Computed values

GaMo₃C₂ [P6₃/mmc] was studied in AM05 (remark: doubtful: it includes the strain energy of another functional's geometry), where its E_f equals -0.10 eV atom⁻¹.
Al₂SSe₂ [P3̄m1] was studied in TM (remark: doubtful: it includes the strain energy of another functional's geometry), where its E_f equals -0.87 eV atom⁻¹.
Within DFT-PBEsol, CoIr₂Nb [P4/mmm] is found to have an E_f of -0.49 eV atom⁻¹.
PbAgSr [P6̄2m] was studied in DFT-r2SCAN, where its E_f equals -0.43 eV atom⁻¹.
B2 ZrPt was studied in AM05 (remark: doubtful: it includes the strain energy of another functional's geometry), where its E_f equals -0.88 eV atom⁻¹. When ZrPt (Cmcm) is measured, the formation enthalpy is -190 kJ/mol.
Within DFT-r2SCAN, Sc5Ag4Cd [P4/mmm] is found to have an E_f of -0.29 eV atom⁻¹.
WZn12 [Im-3] was studied in PET-OMat-S (machine-learned potential), where its E_f equals 0.13 eV atom⁻¹.
Ni₂PtFe₂Mn [P4mm] was studied in MACE-MPA-0 (machine-learned potential), where its E_f equals -0.10 eV atom⁻¹.